DFT results

Task: estimate the HSE06 hybrid DFT result for B on Al's site next to interstitial N in wurtzite AlN (P63mc) (charge +2, spin 1/2, about Cs symmetry, nucleus: Al with 4 N at 1.85 to 1.94 Å, 2.74 Å from the atom with the most spin, mean of 2 alike) (remark: the isotropic part lacks core polarization).
Answer: isotropic ²⁷Al HFCC 40.2 MHz and ²⁷Al dipolar hyperfine coupling b (A∥ = a_iso + 2b) 4.04 MHz

Q: What does DD-PBE0 on HSE06 geometries give for a Cd atom occupying an Al lattice site (CdAl) in sapphire (alumina) (charge 0, spin 1/2, about C1 symmetry, nucleus: Al with 6 O at 1.84 to 1.97 Å, 1.89 Å from the atom with the most spin) (remark: the isotropic part lacks core polarization)?
A: The isotropic ²⁷Al HFCC is -10.0 MHz and the ²⁷Al dipolar hyperfine coupling b (A∥ = a_iso + 2b) is 0.37 MHz.